Simulation summary

With r2SCAN+U, we obtain for Sr2Cu2FeAlO7 in Ima2 a ΔEf of -2.2 eV atom⁻¹.